- Ti3Cr3S (space group Cm), +2.4% biaxial strain parallel to (010): DFT-LDA density of states within about 0.2 eV of the Fermi level 0.792 states/eV per atom, energy relative to the unstrained cell 12.93 meV/atom, mean in-plane stress, positive in tension 6.456 GPa
- LaLiTi2O6 (space group P4/mmm): r²SCAN+D3(BJ) (remark: doubtful) hole mass (harmonic mean over directions) 1.220 m_e
- LiHAs2O6 (space group R32): PBE+D3 mean electron effective mass 0.16 electron masses
- HfZr2SiO8 (space group C222): GGA-PBEsol formation energy -3.27 eV per atom
- Cs2LiGaH4F2 (space group C2/m), uniaxial [001] strain of -1%: GGA-PBEsol mean electron effective mass 0.59 electron masses
- SrTl2 (space group P6_3/mmc): GGA-PBEsol formation energy -0.40 eV per atom
- L12 PtNi3 (space group Pm-3m): GGA-PBE net magnetic moment 0.56 μB per atom [expt.: saturation moment per atom = 0.415 μB (Cu3Au type, 0 K, ordered state)]
- ordered Sn0.5Ge0.5Te (space group R-3m): MACE-MPA-0 (machine-learned potential) formation energy -0.20 eV per atom
- Mn3Zn9Si (space group P6_3/mmc): GGA-PBE formation energy -0.02 eV per atom
- ordered Sn0.5Si0.5O2 (space group Cmmm): r²SCAN formation energy -2.27 eV per atom
- VTi3Si4 (space group Pmmm): PET-OMat-S (machine-learned potential) volume 14.2 Å³ per atom
- In9Al2GaTe3Se9 (space group P31m), +2% biaxial strain in the (0001) plane: PBE+D3(BJ) volume 30.7 Å³ per atom
- cubic perovskite PbTiO3: r²SCAN+SOC shear modulus (Hill average) 105.8 GPa, Young's modulus (Hill average) 269.2 GPa, elastic constant C11 333.1 GPa, elastic constant C12 129.3 GPa, elastic constant C44 108.4 GPa [expt.: C11 = 234 GPa (cubic paraelectric, 783 K), C44 = 62 GPa (cubic paraelectric, 783 K); PbTiO3 (P4mm): Young's modulus = 81 GPa (298 K)]
- CaC2-type LuC2: r²SCAN lowest optical phonon at the zone centre (negative if imaginary) 318.4 cm⁻¹
- smithsonite (ZnCO3) (space group R-3c), +1.6% biaxial strain parallel to (0001): r²SCAN lattice constant a 4.725 Å, lattice constant c 14.73 Å, density 4.388 g/cm³, mean distance to the nearest neighbour 1.456 Å, shortest distance from C to its first shell of neighbours 1.288 Å, longest distance from C to its first shell of neighbours 1.288 Å [expt.: unstrained ZnCO3 (R-3c): density = 4440 kg/m³; unstrained ZnCO3 (smithsonite, R-3c): a = 4.653, c = 15.026 Å]
- HfZrVN3 (space group P3m1), -0.8% biaxial strain parallel to (0001): r²SCAN (remark: doubtful) density of states within about 0.2 eV of the Fermi level 0.486 states/eV per atom, energy relative to the unstrained cell 1.889 meV/atom, mean in-plane stress, positive in tension -3.434 GPa